Simulation summary

Measurements on PbS (Fm-3m) find a density of 7500 kg/m³ (cubic, 299 K) and a cohesive energy of 574.2 kJ/mol (standard enthalpy of atomisation at 298 K). We ran r²SCAN+rVV10 on rock salt PbS and found that its D_calc is 7.58 g/cm³ and its crystal binding energy relative to isolated atoms is 3.76 eV atom⁻¹.

When Ba3Sc2WO9 (barium scandium tungsten oxide) (P-3m1) (element: O) is calculated with r2SCAN, the mean O 1s core-level shift due to screening is 1.33 eV.

We ran r²SCANh on CaZn7Ta8O28 (calcium zinc tantalum oxide) (C2) and found that its volume is 13.3 A^3/atom.

We ran r²SCANh on PbZn7(O2)8 (R-3) and found that its volume is 10.3 A^3/atom.

We ran r²SCAN+rVV10 on Rb3I2Br (Immm) and found that its ΔEf is -1.79 eV atom⁻¹.

We ran r²SCAN+rVV10 on FeGa2F9 (iron gallium fluoride) (P-3c1) and found that its rigidity modulus is 48 GPa and its Young's modulus is 107 GPa.

We ran r2SCAN on Li2Mg6Cu intermetallic (P-3m1) and found that its ΔEf is -0.04 eV atom⁻¹.

We ran revTPSS on Dy2Co2Ga intermetallic (Immm) and found that its D_calc is 9.73 g/cm³ and its DOS at the Fermi level is 0.65 per eV per atom.

When Ni2Sn intermetallic (P6_3/mmc) is calculated with BEEF-vdW, the net spin moment is 0.00 μB per atom.

We ran optB86b-vdW on BS (P6_3/mmc) and found that its barrier height for layer gliding is 1.39 meV/Å² and its interlayer sliding barrier (at the harder gap if there are two) is 1.39 meV/Å².

We ran the study of a defect (r²SCAN, against HSE06's band edges) on the point defect Zn_{i} in ordered In0.5Al0.5P (P-4m2) and found that its defect formation energy E_f (EF at midgap, most favorable chemical potentials) is 1.91 eV and its midgap interstitial formation energy E_form relative to the elemental phase is 1.91 eV.

We ran r2SCAN on Au6Zn8Sn (R-3) and found that its volume is 17.9 A^3/atom.

We ran the study of adsorption in HSE06+D4 (starting from r²SCAN's structures) on the (10-14) facet of TiVC2 (titanium vanadium carbide) (R-3m) and found that its H adsorption energy (HSE06+D4) is -0.27 eV, its OH adsorption energy (HSE06+D4) is 0.10 eV and its HSE06-D4 adsorption energy of H relative to that of OH is -0.37 eV.

We ran the study of adsorption in HSE06 (starting from r²SCAN's structures) on the (101) facet of W2Si (tungsten silicide) (Fddd) and found that its oxygen adsorption energy calculated with the HSE06 hybrid functional is -1.557 eV.

We ran r²SCAN+rVV10 on Cs2HgGeTe4 (I-42m) and found that its net spin moment is 0.00 μB per atom.

When the (01-18) Tm4N3Se surface (R-3m) is calculated with r2SCAN, the E_surf is 0.99 J/m^2.

When zinc-blende GeSi (F-43m) is calculated with a search for surface states (r²SCAN) (remark: may differ on a face or cut of like energy), the calculated in-gap extent of unoccupied surface states below the bulk CBM is 0.64 eV, the calculated band gap narrowing due to occupied surface states is 0.00 eV and the calculated total in-gap energy width of surface states is 0.64 eV.

We ran r2SCAN on Ca47MoSn16O16 (calcium molybdenum tin oxide) (I4/mmm) and found that its ΔEf is -1.75 eV atom⁻¹.

When Ag8SnGe3Se4S8 (Cm) is calculated with r²SCANh, the calculated band gap Eg is 1.38 eV.

When interstitial N in TiTaSi (Fddd) is calculated with r2SCAN, the binding energy (BE) of one additional N atom is 0.83 eV, the ΔV on adding one N atom is 7.9 Å3 and the N-induced change in net cell magnetic moment (one atom added) is 0.00 μB.

When Sc4Bi3Se (scandium bismuth selenide) (Cmmm) is calculated with r2SCAN, the K0 is 68 GPa.

When alpha-Cs3Sb2Cl9 (P-3m1) is calculated with r²SCAN+rVV10, the ΔEf is -1.72 eV atom⁻¹.

When Li2Cu4S3 (lithium copper sulfide) (C2/m) is calculated with r2SCAN, the net spin moment is 0.00 μB per atom.

When Zn3BeTe4 (P-43m) is calculated with r²SCAN+rVV10, the elongation of the equilibrium crystal habit is 1, the flatness of the equilibrium crystal shape is 1, the fraction of the Wulff shape covered by the predominant {hkl} family is 99 %, the surface energy weighted by Wulff facet area fractions is 0.46 J/m^2, the E_f of a 5 nm nanoparticle is -0.402 eV atom⁻¹ and the ECS sphericity is 0.906.

When the (100) facet of Al12Si (aluminum silicide) (Im-3) is calculated with r2SCAN, the E_surf is 0.90 J/m^2.

When the (01-1) surface of Hf15PdC8N8 (P1) is calculated with r2SCAN, the E_surf is 2.33 J/m^2.

We ran r2SCAN on Ta4Mo3Ir intermetallic (Im-3m) and found that its ΔEf is -0.38 eV atom⁻¹.

When Ni5(PO4)4 (P-1) is calculated with r2SCAN, the rigidity modulus is 59 GPa and the Young's modulus is 145 GPa.

When Sb5Se5S2 (P1) is calculated with r2SCAN, the D_calc is 4.74 g/cm³, the decomposition energy (negative if stable) is 51 meV/atom and the crystal binding energy relative to isolated atoms is 2.83 eV atom⁻¹.

In experiments on LuAu (Pm-3m), the band gap is 0 eV (CsCl type, a metal, no gap). We ran r2SCAN on CsCl-type LuAu and found that its calculated band gap Eg is 0.00 eV.

We ran RPBE on the (0001) surface of Mg3ZrCu8 (P3m1) (slab: large) and found that its Cl adsorption energy (RPBE) is -1.48 eV, its adsorption energy of OH calculated with the RPBE functional is -1.00 eV and its ΔE_Cl* − ΔE_OH* from RPBE is -0.486 eV.

We ran r²SCAN+rVV10 on Sc2SiTe (R-3m) and found that its rigidity modulus is 45 GPa and its Young's modulus is 113 GPa.